Compound, Theory, Remark, "Log10 of the rate constant in cm³ molecule⁻¹ s⁻¹ (100 °C, high-pressure limit)", "Log10 of the rate constant in cm³ molecule⁻¹ s⁻¹ (200 °C, high-pressure limit)", "Log10 of the rate constant in cm³ molecule⁻¹ s⁻¹ (300 °C, high-pressure limit)", "Log10 of the rate constant in cm³ molecule⁻¹ s⁻¹ (400 °C, high-pressure limit)"
gas-phase protolysis Rh(C2H4)2Cp + HCl → Rh(C2H4)2Cl + CpH, transition-state theory with Eckart tunneling on PBE0-D3(BJ)//ωB97X-D3(BJ), the same calculation in ωB97M-V missed its lab check on rates; a lower saddle may exist, -26.8, -24.0, -22.1, -20.8